crystal  space group  case  method  remark  result
hexagonal Zr2PbP  P63/mmc  -0.5% biaxial strain in the (10-10) plane  r2SCAN meta-GGA  -  energy difference ΔE with respect to the unstrained lattice 0.236 meV/atom; average in-plane normal stress (+ tensile, − compressive) -0.418 GPa
monoclinic ordered Cd0.75Hg0.25Se  Pm  -1.2% biaxial strain in the (100) plane  Stillinger-Weber (force field)  -  energy difference ΔE with respect to the unstrained lattice 2.747 meV/atom; average in-plane normal stress (+ tensile, − compressive) -1.329 GPa
hexagonal SrAg4Zn  P-6m2  +2% biaxial strain in the (0001) plane  r2SCAN meta-GGA  -  energy difference ΔE with respect to the unstrained lattice 5.226 meV/atom; average in-plane normal stress (+ tensile, − compressive) 1.805 GPa
Sr2GaP2O8F2  P21/c  +1.5% biaxial strain in the (001) plane  PET-OMAD-S+D3(BJ) (machine-learned potential)  -  energy difference ΔE with respect to the unstrained lattice 2.570 meV/atom; average in-plane normal stress (+ tensile, − compressive) 2.143 GPa
trigonal BaOsGeO6  P312  +3.6% shear strain between [1-100] and [11-20]  r2SCAN meta-GGA  -  energy difference ΔE with respect to the unstrained lattice 3.236 meV/atom; shearing stress 2.020 GPa
tetragonal GdBi2O4Cl  P4/mmm  -3% biaxial strain in the (001) plane, other dimensions held  MACE-MPA-0 (machine-learned potential)  -  energy difference ΔE with respect to the unstrained lattice 25.65 meV/atom; average in-plane normal stress (+ tensile, − compressive) -8.380 GPa
tetragonal Na2SiMoN4  I-4  +4.5% biaxial strain in the (001) plane, other dimensions held  GGA-PBEsol  -  energy difference ΔE with respect to the unstrained lattice 26.46 meV/atom; average in-plane normal stress (+ tensile, − compressive) 6.174 GPa
tungstenite (tungsten disulfide)  P63/mmc  +1.2% shear strain between [1-100] and [0001]  GFN1-xTB (tight binding)  doubtful: it relaxed to a cell whose proportions differ from the given one's by over 8%  energy difference ΔE with respect to the unstrained lattice 0.098 meV/atom; shearing stress 0.143 GPa
ilmenite-type zinc metasilicate  R-3  +3.6% uniaxial strain along [0001]  r2SCAN meta-GGA  -  energy difference ΔE with respect to the unstrained lattice 9.869 meV/atom; axial stress under uniaxial loading (tensile positive) 9.717 GPa
tetragonal RhCo4Ga5  P4/mmm  -0.5% uniaxial strain along [001]  SevenNet-l3i5 (machine-learned potential)  -  energy difference ΔE with respect to the unstrained lattice 0.081 meV/atom; axial stress under uniaxial loading (tensile positive) -0.422 GPa
monoclinic ordered Ge5Sn1.5Si0.5C  Cm  +3.6% uniaxial strain along [010]  GFN1-xTB (tight binding)  -  energy difference ΔE with respect to the unstrained lattice 5.009 meV/atom; axial stress under uniaxial loading (tensile positive) 2.138 GPa
Sr4Te3  R-3m  -1.6% uniaxial strain along [1-100]  MACE-MPA-0+D3(BJ) (machine-learned potential)  -  energy difference ΔE with respect to the unstrained lattice 0.965 meV/atom; axial stress under uniaxial loading (tensile positive) -0.475 GPa
Y2GaAl4Si  Amm2  -1.5% biaxial strain in the (001) plane  HSE06 hybrid DFT  doubtful  energy difference ΔE with respect to the unstrained lattice 1.460 meV/atom
Sb2Ga2SSe5  Cm  -0.75% uniaxial strain along [001]  rev-vdW-DF2  -  energy difference ΔE with respect to the unstrained lattice 0.284 meV/atom; axial stress under uniaxial loading (tensile positive) -0.413 GPa
Na2ZrSeO6  R-3  +2% biaxial strain in the (0001) plane, other dimensions held  GGA-PBEsol  doubtful: two programs disagree under PBEsol  energy difference ΔE with respect to the unstrained lattice 8.887 meV/atom
rhombohedral KNa2YCl6  R3  +1.5% biaxial strain in the (0001) plane  MACE-MPA-0 (machine-learned potential)  -  energy difference ΔE with respect to the unstrained lattice 1.177 meV/atom; average in-plane normal stress (+ tensile, − compressive) 0.415 GPa
monoclinic Sr2TeSeV4O16  C2/m  +0.5% uniaxial strain along [100]  r2SCAN meta-GGA  -  energy difference ΔE with respect to the unstrained lattice -0.002 meV/atom; axial stress under uniaxial loading (tensile positive) 0.292 GPa
monoclinic Co3Ir2Si5  C2/m  +1.6% uniaxial strain along [100], other dimensions held  PET-MAD-S 1.6 (machine-learned potential)  -  energy difference ΔE with respect to the unstrained lattice 2.330 meV/atom; axial stress under uniaxial loading (tensile positive) 3.800 GPa
orthorhombic Co4Ni  Immm  +1% biaxial strain in the (100) plane  PET-OMat-S (machine-learned potential)  -  energy difference ΔE with respect to the unstrained lattice 2.586 meV/atom; average in-plane normal stress (+ tensile, − compressive) 3.782 GPa
trigonal Sn2PtS3Se3  P3m1  -1.6% biaxial strain in the (0001) plane  MACE-MPA-0+D3(BJ) (machine-learned potential)  -  energy difference ΔE with respect to the unstrained lattice 5.969 meV/atom; average in-plane normal stress (+ tensile, − compressive) -2.701 GPa
monoclinic Ni3Si4  C2/m  +2.4% biaxial strain in the (010) plane, other dimensions held  SevenNet-l3i5 (machine-learned potential)  -  energy difference ΔE with respect to the unstrained lattice 14.33 meV/atom; average in-plane normal stress (+ tensile, − compressive) 7.034 GPa
rhombohedral Pd6Se  R-3m  +2% uniaxial strain along [1-100]  GGA-PBEsol  -  energy difference ΔE with respect to the unstrained lattice -0.289 meV/atom; axial stress under uniaxial loading (tensile positive) -0.335 GPa
WPd2Pt  I4/mmm  +1.5% biaxial strain in the (001) plane  MACE-MPA-0 (machine-learned potential)  -  energy difference ΔE with respect to the unstrained lattice 7.001 meV/atom; average in-plane normal stress (+ tensile, − compressive) 4.654 GPa
Pb2SiGe2  Cm  +2% uniaxial strain along [100]  PET-MAD-S 1.6 (machine-learned potential)  -  energy difference ΔE with respect to the unstrained lattice 2.239 meV/atom; axial stress under uniaxial loading (tensile positive) 1.232 GPa
rhombohedral Fe5Co2Pt  R3m  +3% biaxial strain in the (0001) plane  CHGNet 0.3.0 (machine-learned potential)  -  energy difference ΔE with respect to the unstrained lattice 15.80 meV/atom; average in-plane normal stress (+ tensile, − compressive) 6.682 GPa
hexagonal ZnAuSb  P63mc  +3% biaxial strain in the (0001) plane  PET-OMat-S (machine-learned potential)  -  energy difference ΔE with respect to the unstrained lattice 8.986 meV/atom; average in-plane normal stress (+ tensile, − compressive) 1.568 GPa
monoclinic Li2HgSnS2Te2  C2  +5.4% shear strain between [010] and [001]  r2SCAN meta-GGA  -  energy difference ΔE with respect to the unstrained lattice 5.173 meV/atom; shearing stress 1.092 GPa
orthorhombic bismuth(III) selenide  Pnma  +2.25% shear strain between [010] and [001]  GFN1-xTB (tight binding)  doubtful: it relaxed to a cell whose proportions differ from the given one's by over 8%  energy difference ΔE with respect to the unstrained lattice 1.758 meV/atom; shearing stress 0.988 GPa
tetragonal Fe4CoGa5  P4/mmm  +1% biaxial strain in the (001) plane  SevenNet-l3i5 (machine-learned potential)  -  energy difference ΔE with respect to the unstrained lattice 0.666 meV/atom; average in-plane normal stress (+ tensile, − compressive) 0.833 GPa
chalcopyrite copper indium diselenide  -  +3.6% shear strain between [001] and [100]  PET-OMAD-S (machine-learned potential)  -  energy difference ΔE with respect to the unstrained lattice 2.988 meV/atom; shearing stress 1.087 GPa
tetragonal MgAg2ZrSe4  I-4  +3.6% biaxial strain in the (001) plane  CHGNet 0.3.0+D3(BJ) (machine-learned potential)  -  energy difference ΔE with respect to the unstrained lattice 1.660 meV/atom; average in-plane normal stress (+ tensile, − compressive) 0.212 GPa
tetragonal Hf2Pt2Co2ZnGa  P-4m2  +1.5% uniaxial strain along [110]  MACE-MPA-0 (machine-learned potential)  -  energy difference ΔE with respect to the unstrained lattice -2.038 meV/atom; axial stress under uniaxial loading (tensile positive) -2.284 GPa